Calculated properties

compound, space group, case, functional, remark, result
amorphous SiO2, -, "one Xe atom, at one cell's lowest site, centred 3.07 Å from the nearest atom of the undisturbed glass, closest contact Xe to O 3.18 Å", r²SCAN on r²SCAN+rVV10 geometries, not checked against measurements; a learned potential made the glass, "E_sol (vs. free gas, < 0 if bound) 0.34 eV"
amorphous porous organosilicate (SiCOH) with a 2:3 molar ratio of methyl groups to silicon (Si27C18O45H54 structural model), -, "one HF molecule, lowest-energy site in one cell, centered 2.65 Å from the nearest atom of the pristine glass, shortest contact H–O 1.66 Å", rev-vdW-DF2 on r²SCAN+rVV10 geometries, not checked against measurements; the glass is a bond-switching model, "E_sol (vs. free gas, < 0 if bound) -0.50 eV"
a-Si:H with 10 at.% H (H12Si108 model), -, "one CH4 molecule, most stable location in one simulation box, center-to-nearest-atom distance in undisturbed glass: 2.25 Å, shortest H···H contact: 2.07 Å", r²SCAN+rVV10, not checked against measurements; a learned potential made the glass, "E_sol (vs. free gas, < 0 if bound) 0.05 eV; ZPE correction to the solution energy 0.07 eV"
tantalum disilicide, P6222, "substitutional Ru on the Ta site, rich limits from the elemental reference phases or the onset of spontaneous vacancy formation, neglecting secondary compound phases", r2SCAN, not checked against measurements, "defect formation energy of dissolved Ru, Ta-rich chemical potentials, bulk Ru reference 0.77 eV; defect formation energy of dissolved Ru, Si-rich chemical potentials, bulk Ru reference -0.61 eV"
non-crystalline SiCN hydrogenated to 39 at.% H (cell formula Si36N22C28H54), -, "one HF molecule, lowest-energy site in one cell, centered 1.76 Å from the nearest atom of the pristine glass, shortest contact H–N 1.41 Å", PBE0-D3(BJ) on r²SCAN+rVV10 geometries, "not checked against measurements; the glass is a bond-switching model; for the intact gas, which may also react with the glass", "E_sol (vs. free gas, < 0 if bound) -0.67 eV"
zirconium mononitride, Fm-3m, "substitutional Cu on the N site, rich limits from the elemental reference phases or the onset of spontaneous vacancy formation, neglecting secondary compound phases", RPBE on r²SCAN geometries, not checked against measurements, "defect formation energy of dissolved Cu, Zr-rich chemical potentials, bulk Cu reference 2.45 eV; defect formation energy of dissolved Cu, N-rich chemical potentials, bulk Cu reference 4.42 eV"
niobium diboride, P6/mmm, Ru at an interstitial site, RPBE on r²SCAN geometries, not checked against measurements; it pushes an atom of B off its site, E_sol(Ru) vs. bulk Ru 6.42 eV
Ba interstitial in a-SiO2, -, "q = 0, average of the lowest-energy sites of the cells", PBEsol on r²SCAN geometries, not checked against measurements; a learned potential made the glass, insertion energy relative to bulk Ba -0.80 eV; solution energy relative to an isolated Ba atom -2.92 eV
Si32P4O74 model of phosphosilicate glass with one phosphorus atom per eight silicon atoms, -, "one NO molecule, lowest-energy site in one cell, centered 2.89 Å from the nearest atom of the pristine glass, shortest contact N–O 2.70 Å", rev-vdW-DF2 on r²SCAN+rVV10 geometries, not checked against measurements; the glass is a bond-switching model; the search can miss sites where the gas takes an electron or reacts, "E_sol (vs. free gas, < 0 if bound) -0.25 eV"
titanium trialuminide, I4/mmm, "one B atom captured by the Al monovacancy, the lowest of the inequivalent Al sites, B next to 4 Ti and 8 Al, including the vacancy's formation, B taken from α-rhombohedral B, removed Al referred to the pure element", PBEsol on rescaled r²SCAN geometries, not checked against measurements, solution energy without ZPE correction 1.65 eV
Al interstitial in a-Al3O3N, -, "q = +3, E_F = E_g/2 above the VBM, average of the lowest-energy sites of all cells", r2SCAN, not checked against measurements; a learned potential made the glass; the glass settled further in some cells, insertion energy relative to bulk Al -0.52 eV; solution energy relative to an isolated Al atom -4.11 eV
Sc interstitial in a-Al2O3, -, "q = +3, E_F = E_g/2 above the VBM, average of the lowest-energy sites of all cells", DD-PBE0 on r²SCAN geometries, not checked against measurements; a learned potential made the glass, solution energy relative to an isolated Sc atom -8.38 eV
hafnium monocarbide, Fm-3m, "one H atom captured by the C monovacancy, H coordination: 6 Hf, incl. E_f(V_C) vs. elemental C, H source: H2 gas", r2SCAN, not checked against measurements, solution energy without ZPE correction 0.54 eV; dissolution energy including zero-point vibrational energy 0.54 eV
Cu interstitial in a-TiO2, -, "q = +1, E_F = E_g/2 above the VBM, average of the lowest-energy sites of all cells", PBEsol on r²SCAN geometries, not checked against measurements; a learned potential made the glass, insertion energy relative to bulk Cu -0.21 eV; solution energy relative to an isolated Cu atom -4.29 eV
Mg interstitial in a-Si3N4, -, "q = +2, E_F = E_g/2 above the VBM, average of the lowest-energy sites of all cells", r²SCAN+rVV10 on r²SCAN geometries, not checked against measurements; a learned potential made the glass; the guest binds to a flaw of the glass in some cells, insertion energy relative to bulk Mg -0.47 eV; solution energy relative to an isolated Mg atom -2.29 eV
Al interstitial in a-Na2Si2O5, -, "q = +1, E_F = E_g/2 above the VBM, average of the lowest-energy sites of all cells", HSE06 on r²SCAN geometries, not checked against measurements; a learned potential made the glass; charge or spin leaves the guest in some cells; an electronic state is unsure, solution energy relative to an isolated Al atom -4.70 eV
an extra Ru atom in amorphous Ta50C25N25, -, "relaxed from the largest voids, mean over sites", r2SCAN, not checked against measurements; a learned potential made the glass; the glass settled further at some sites, insertion energy relative to bulk Ru 0.38 eV
titanium monosilicide, Pnma, "one B atom captured by the Ti monovacancy, B next to 3 Si and 6 Ti, host Si displaced off the lattice sites, including the vacancy's formation, B taken from B2H6 with release of H2, removed Ti referred to the pure element", RPBE on rescaled r²SCAN geometries, not checked against measurements, solution energy without ZPE correction 3.45 eV; solution energy E_sol with r²SCAN ZPE 3.12 eV
organosilicate glass (SiCOH) with CH2 as a quarter of its bridges (modelled as Si32C16O48H32), -, "one CH4 molecule, at one cell's lowest site, centred 3.17 Å from the nearest atom of the undisturbed glass, closest contact H to H 2.69 Å", rev-vdW-DF2 on r²SCAN+rVV10 geometries, not checked against measurements; the glass is a bond-switching model, "E_sol (vs. free gas, < 0 if bound) -0.31 eV"
nickel monosilicide, Pnma, "substitutional Zn on the Si site, rich limits from the elemental reference phases or the onset of spontaneous vacancy formation, neglecting secondary compound phases", RPBE on r²SCAN geometries, not checked against measurements, "defect formation energy of dissolved Zn, Ni-rich chemical potentials, bulk Zn reference -0.46 eV; defect formation energy of dissolved Zn, Si-rich chemical potentials, bulk Zn reference 0.47 eV"
Ru interstitial in a-Ta3N5, -, "q = +1, E_F = E_g/2 above the VBM, average of the lowest-energy sites of all cells", HSE06 on r²SCAN geometries, not checked against measurements; a learned potential made the glass; charge or spin leaves the guest in some cells; the glass settled further in some cells, solution energy relative to an isolated Ru atom -5.79 eV
tungsten disilicide, I4/mmm, "one B atom captured by the W monovacancy, B coordination: 4 Si + 3 W, vacancy E_f included, reference states: α-B (rhombohedral) and pure W", PBEsol on rescaled r²SCAN geometries, not checked against measurements; vacancy energies converge slowly with the cell's size in this crystal, solution energy without ZPE correction 5.10 eV
iridium dioxide, P42/mnm, "substitutional Al on the Ir site, rich limits from the elemental reference phases or the onset of spontaneous vacancy formation, neglecting secondary compound phases", PBEsol on r²SCAN geometries, not checked against measurements, "defect formation energy of dissolved Al, Ir-rich chemical potentials, bulk Al reference -5.49 eV; defect formation energy of dissolved Al, O-rich chemical potentials, bulk Al reference -8.14 eV"
interstitial Sb in OSG (SiCOH) (a quarter of bridging linkages CH2), -, "q = -1, E_F = E_g/2 above the VBM, average of the lowest-energy sites of all cells", PBEsol on r²SCAN geometries, not checked against measurements; the glass is a bond-switching model, insertion energy relative to bulk Sb 3.42 eV; solution energy relative to an isolated Sb atom 0.32 eV